Computed values

| formula | system | method | remark | VBM depth below vacuum [eV] |
|---|---|---|---|---|
| MoSSe | two-dimensional crystal, isotropic in-plane strain of +2% | PBEsol | doubtful | 5.25 |
| bismuth trisulfide (Bi₂S₃) | two-dimensional crystal, isotropic in-plane strain of -2% | LDA | - | 6.38 |
| BiSbI₆ | two-dimensional crystal | r2SCAN | - | 6.38 |
| ZrSnS₄ | two-dimensional crystal | r2SCAN | - | 6.82 |
| PbPS₃ | two-dimensional crystal, isotropic in-plane strain of +1% | HSE06 | - | 6.69 |
| ordered Sb₂Se₁.₅Te₁.₅ | two-dimensional crystal, isotropic in-plane strain of +1.5% | HSE06@PBE | doubtful | 5.25 |
| MgSnS₂ | two-dimensional crystal, uniaxial strain of +2% parallel to the shortest primitive vector | PBE | doubtful | 6.17 |
| vanadium(IV) selenide (VSe₂) | two-dimensional crystal | HSE06 | - | 6.20 |